Simulation summary

When a (10-10)-oriented hexagonal YbZnSn surface (space group P6₃mc) (11.9 Å film) is calculated with r²SCAN+SOC (remark: doubtful), the work function is 4.58 eV.

We ran DFT (LDA) on a thin film exposing the (100) face of Ru₄Ir₄Co (about 8 Å thick (on the ordered crystal's own axes), with Cu for the outermost Ir) and found that its work function is 4.63 eV.

We ran hybrid DFT (HSE06) on a (001)-oriented tetragonal ZrTiGe surface (space group I4/mmm) (14.8 Å film) and found that its work function is 3.27 eV.

When a (100)-oriented alpha-NbPt₃ surface (9.1 Å film) is calculated with DFT (LDA), the work function is 5.38 eV.

When a (110)-oriented tetragonal NbCu₂Zn₃ surface (space group P4/mmm) (6.0 Å film) is calculated with DFT (LDA), the work function is 4.28 eV.

When a (110)-oriented orthorhombic Zr₄Co surface (space group Ibam) (10.9 Å film) is calculated with DFT-PBEsol, the work function is 3.19 eV.

When a (110)-oriented cubic MgAu₂Sn surface (space group Fm-3m) (4.8 Å film) is calculated with MVS, the work function is 4.11 eV.

We ran DFT (r2SCAN) on a (100)-oriented tetragonal V₂Co₂Au surface (space group P4/mbm) (13.6 Å film) and found that its work function is 4.23 eV.

We ran DFT (r2SCAN) on a (100) film of Y4Al2O (about 11 Å thick (on the ordered crystal's own axes)) and found that its work function is 3.04 eV.

We ran hybrid DFT (HSE06) on a (110)-oriented tetragonal Hf₈Sn surface (space group I4/mmm) (13.4 Å film) and found that its work function is 3.98 eV.

When a (110)-oriented tetragonal TiCo₂Al₃ surface (space group P4/mmm) (9.9 Å film) is calculated with DFT (r2SCAN), the work function is 4.52 eV.

We ran hybrid DFT (HSE06) on a (11-20)-oriented trigonal NiPtBi₂ surface (space group P-3m1) (4.3 Å film) (remark: doubtful) and found that its work function is 3.81 eV.

When the (010) surface of Zr2CoNi (space group P21/m) (4.0 Å film) is calculated with DFT (LDA), the work function is 4.17 eV.

We ran hybrid DFT (HSE06) on a (10-10)-oriented hexagonal MnAl₆Si₂ surface (space group P-62m) (11.8 Å film) and found that its work function is 3.58 eV.

When a (010)-oriented orthorhombic Ti₄In surface (space group Immm) (7.8 Å film) is calculated with DFT (LDA), the work function is 3.37 eV.

When a (11-20)-oriented rhombohedral MgNi₂In₄ surface (space group R-3m) (10.7 Å film) is calculated with WC, the work function is 3.99 eV.